DFT results

We ran r²SCAN on fluorine impurity at the (11-24)[1-100] symmetric tilt boundary in hexagonal close-packed ruthenium (solute on the Ru site 0.8 Å away from the interface plane, boundary area of 0.65 nm² per solute atom) (remark: this method missed its lab check) and found that its segregation energy relative to a substitutional site in bulk Ru (negative = favorable segregation) is -1.88 eV.
We ran r²SCAN on Sn segregant at the N-terminated Ru(0001)/TiN(111) coincidence interface (solute in place of Ru, 0.8 Å away from the interface plane, areal density one solute per 1.01 nm², 16:13 cell matching, rotation angle 13.9°, TiN in-plane strains of 0.3% and 0.3%) (remark: not checked against measurements; an idealized interface, with no sites tried inside the TiN) and found that its segregation energy relative to a substitutional site in bulk Ru (negative = favorable segregation) is -0.19 eV.
We ran PBEsol on Ge at the coincidence interface of Ru(0001) with Si-terminated 3C-SiC(111) (one solute atom per 0.76 nm², matched at 4:3 surface cells, rotated by 30°, SiC strained by 1.4% and 1.4%) (remark: not checked against measurements; an idealized interface, with no sites tried inside the SiC) and found that its segregation energy at the preferred site with respect to the substitutional position in bulk Ru (negative = exothermic) is -0.55 eV.
We ran PBEsol on Ag at the coincidence interface of Ru(0001) with Ta-terminated WC-type TaN(0001) (one solute atom per 1.01 nm², matched at 16:13 surface cells, rotated by 13.9°, TaN strained by 2.2% and 2.2%) (remark: not checked against measurements; an idealized interface, with no sites tried inside the TaN) and found that its segregation energy at the preferred site with respect to the substitutional position in bulk Ru (negative = exothermic) is -0.69 eV.
We ran PBEsol on P at the coincidence interface of Ru(0001) with Ti(0001) (one solute atom per 1.01 nm², matched at 16:13 surface cells, rotated by 13.9°, Ti strained by 2.2% and 2.2%) (remark: not checked against measurements; an idealized interface, with no sites tried inside the Ti; a lower structure may exist) and found that its segregation energy at the preferred site with respect to the substitutional position in bulk Ru (negative = exothermic) is -1.57 eV.
When Sn at the Ru(0001)/O-terminated α-quartz SiO2(0001) coincidence interface (solute occupying the most compressed Ru site, one per 0.82 nm², surface cells matched 13:4, rotated by 13.9°, SiO2 strained -0.9% and -0.9%) is calculated with r²SCAN (remark: not checked against measurements; an idealized interface, with no sites tried inside the SiO2), the segregation energy relative to a substitutional site in bulk Ru (negative = favorable segregation) is -1.19 eV.